First-principles data

orthorhombic Al3P2As(100) surface (space group Pmn21), 3.9 Å slab; HSE06@PBE; ionization energy: 6.35 eV
Si2GeSn (space group R3m), (11-20) surface, 8.3 Å film, hydrogen-capped; r²SCAN; ionization energy: 4.71 eV
Bi2Sb2S3Te3 (space group Cm); HSE06; calculated band gap: 0.35 eV
rhombohedral Ru4GeSi3 (space group R3), neutral Ru vacancy defect (Vac_Ru) (next to 1 Ge, 6 Ru and 6 Si), 32 atoms per supercell, pure elements as reference; PBE (remark: doubtful: it includes the strain energy of another functional's geometry); defect formation energy: 1.20 eV
rhombohedral BaSrLaRuO6 (space group R3); HSE06@PBE; calculated band gap: 2.22 eV
ZB indium monophosphide; PBE; calculated band gap: 0.44 eV; vs expt.: band gap = 1.3 eV (p-type)
orthorhombic nickel monogermanide(010) surface, 7.0 Å slab; PBE; mean distance to the nearest neighbour: 2.347 Å; distance between the film's outermost nuclei: 5.246 Å; shortest distance between two atoms: 2.333 Å
WMoTe4 (space group Cm), sheet, 4 layers; r²SCAN; calculated smallest direct gap: 0.992 eV